Formula; Symmetry; Case; Theory; Result
CaV2O6 (001); C2/c; 5.6 Å thick layer; r2SCAN meta-GGA; electron affinity (EA) 5.5 eV
Hf3Zn3N; Fd-3m; Ta-on-Hf substitution (TaHf), 1/12 substitution; vdW-DF; mean density of states in a window of roughly ±0.4 eV centred on EF 0.580 states/eV per atom
Zn5Se2Te3; Imm2; neutral interstitial Li (Li_i), supercell size: 30 atoms, reference: pure elements; SevenNet-l3i5 (machine-learned potential); formation enthalpy -1.0 eV
CuInSn (110); F-43m; 13.4 Å thick layer; HSE06 hybrid DFT; mean density of states in a window of roughly ±0.2 eV centred on EF 0.268 states/eV per atom
Mg2Sc2Pd (110); I4/mmm; 6.9 Å thick layer; r2SCAN meta-GGA; "average distance from each atom to its closest neighbor 2.859 angstrom; film thickness (nucleus to nucleus) 4.636 angstrom; minimum atomic pair distance r_min 2.659 angstrom"
Mn3WO6; R3; neutral Mn vacancy (VMn) (site 2 of 3), 40-atom supercell; r²SCAN+rVV10; "total spin moment ms of the cell 17 μB; max. atomic spin moment ms 4.356 μB"
MgPt8; I4/mmm; (110) surface, 5.9 Å film; HISS; computed Eg 0.0 eV
FrCuO; Cmcm; -; PET-MAD-S 1.6 (machine-learned potential); lowest q = 0 optical phonon frequency ν_opt (minus sign if imaginary) 40.28 cm^-1